First-principles data

the gas-phase reaction e + GaH3(NH3) → NH3⁺ + GaH3 + 2e was studied in B2GP-PLYP-D3(BJ)//ωB97X-D3(BJ) (remark: not checked against measurements), where its thermodynamic threshold (T = 0 K) equals 10.88 eV.
Within transition-state theory on optB88-vdW//r²SCAN+rVV10, HfCl4 adsorbed on a full inhibitor layer of benzenethiol (bound by PhSH → C6H5S* + ½ H2; 5.4 per nm²) on bare Cu(111) surface (1.48 nm² supercell) (remark: not checked against measurements; with estimated vibrations) is found to have a log10 of the molecular desorption rate constant in s⁻¹ at 150 °C of 12.0 and a log10 of the molecular desorption rate constant in s⁻¹ at 250 °C of 12.9.
Within transition-state theory on rev-vdW-DF2//r²SCAN+rVV10, the reaction [C5H7O2]* + TiCl4 → Cl* + [C5H7O2]TiCl3* at a full inhibitor layer of acetylacetone (enol) (bound by Hacac → C5H7O2* + ½ H2; 3.4 per nm²), less one molecule per cell, on bare TiN(100) (1.78 nm² cell, gas at 10 Pa) (remark: not checked against measurements; from a constrained structure, not a true saddle; the adsorbed precursor is ionized, so this holds only at about one per cell; the product can fall back, so it assumes a further step that takes 1 s; with estimated vibrations) is found to have a base-10 logarithm of the per-site net rate in s⁻¹ at 150 °C, assuming no competing reactions of -2.7, a base-10 logarithm of the per-site net rate in s⁻¹ at 250 °C, assuming no competing reactions of -4.8 and a base-10 logarithm of the per-site net rate in s⁻¹ at 350 °C, assuming no competing reactions of -6.1.
α-B6O was studied in optB88-vdW//rev-vdW-DF2 (remark: not checked against measurements), where its harmonic formation enthalpy at 298 K relative to α-B and gaseous O2 at 1 bar equals -0.748 eV/atom.
Ru adatom on freestanding pristine 1H-WSe2 monolayer, biaxially stretched by 6% was studied in rev-vdW-DF2 on r²SCAN+rVV10 geometries (remark: the same calculation in r2SCAN+rVV10 missed its lab check), where its binding energy at the global-minimum site with respect to the free atom, positive if bound equals 4.25 eV and its ETS − E_free atom for penetration through the sheet equals -2.81 eV.
Within r²SCAN with HSE06 band edges, a W-for-Al substitution in wurtzite AlN (remark: spin-orbit coupling matters here, and is left out; less sure for a partly filled d or f shell; the host's gap may be too narrow) is found to have a double acceptor level (-/2-) above Ev of 5.17 eV and a double acceptor level (-/2-) below Ec of 0.43 eV.
A C atom (bonded to H and 2 C, and to Rh of the surface; C-C 1.47 to 1.50 Å, C-surface Rh 2.09 Å) of intact adsorbed Ru(EtCp)2 on pristine Rh(111) (θ = 1.01 nm⁻²) was studied in PBEsol ΔSCF on r²SCAN+rVV10 geometries (remark: not checked against measurements; partly dissociated, with a bond stretched by over 18%), where its C 1s binding energy shift relative to C bonded to H, 2 C and Ru in gas-phase Ru(EtCp)2 (1.43, 1.43 and 2.18 Å from its heavy neighbors), with the adsorbate-free surface's work function added equals -0.84 eV.
the dissociation of adsorbed CH2CHCHC into adsorbed CHCHCHC and H on W(110) was studied in optB88-vdW//rev-vdW-DF2 (remark: not checked against measurements), where its ΔE_rxn (species adsorbed separately) equals -0.76 eV.
The reaction SiH2Cl* → SiHCl* + H* (decomposition of an adsorbed fragment; the group's H moves to a surface Si atom that is three or more bonds from its site, and its Si atom bonds to a surface Si atom that is two bonds from its site) at the two atoms of one dimer (Si-SiH2Cl and Si-Cl) on otherwise bare Si(001)-(2×1) with one Ge atom immediately beneath the site (2.36 nm² surface cell) was studied in rev-vdW-DF2//r²SCAN+rVV10 (remark: not checked against measurements; a bare dimer is flat rather than buckled in some state), where its energy of reaction equals -0.39 eV and its reaction energy to the product, at the best site found equals -0.82 eV.
Within RPBE//rev-vdW-DF2, Si-terminated NiSi2(111) with an adlayer of NO (surface cell area 1.15 nm²) (remark: not checked against measurements; the surface itself rearranges) is found to have an average adsorption energy per adsorbate at a coverage of 0.9 nm⁻² (negative if bound) of -0.96 eV, an average adsorption energy per adsorbate at a coverage of 10.4 nm⁻² (negative if bound) of -1.12 eV and an average adsorption energy per adsorbate at a coverage of 13.0 nm⁻² (negative if bound) of -0.78 eV.
Hacac* → acac* + H* on the Ru(0001) surface (Hacac: acetylacetone (enol), acac: acetylacetonate) was studied in r²SCAN+rVV10//rev-vdW-DF2 (remark: the same calculation in rev-vdW-DF2 missed its lab check), where its intrinsic activation energy of the surface step, from the adsorbed reactant equals 0.67 eV and its transition-state energy relative to the gas-phase reactant equals -1.50 eV.
Within r2SCAN, an O atom (bonded to 1 Ga and 2 Zn; 3.80 Å from the defect) at interstitial H (charge -1; as a hydroxyl; nearest metals Ga at 2.6 Å, Ga at 2.6 Å, Zn at 3.1 Å, Zn at 3.1 Å and Zn at 3.2 Å) in amorphous InGaZnO4 quenched at 3 K/ps (remark: such values missed their lab check; a learned potential made the glass; metals trap two of the electrons, and in HSE06 such forms are almost never as stable as charge +1; includes a lasting rearrangement of the glass) is found to have a C_Q(¹⁷O) of 5.40 MHz and an electric-field-gradient (EFG) asymmetry η of 0.36.